DFT results

formula  space group  experiment  functional  elastic shear modulus [GPa]  tensile modulus [GPa]  Poisson's ratio  density ρ [g/cm³]  bulk modulus [GPa]  universal elastic anisotropy (A_U)
Ba2ScIrO6 (barium scandium iridium oxide)  Fm-3m  -  r²SCAN  92.7  234  0.26  7.47  164  0.02
intermetallic CaPtAl11  C2/m  -  r²SCAN  37.0  97.5  0.32  3.97  88.0  0.45
Mg3MoN3 (magnesium molybdenum nitride)  Cmcm  -  r²SCAN  56.6  136  0.20  4.19  44.1  6.6
antimony sulfobromide  Pnma  density = 4.94 g/cm³ (298 K, X-ray)  r2SCAN+rVV10  13.2  33.4  0.27  4.83  22.7  0.86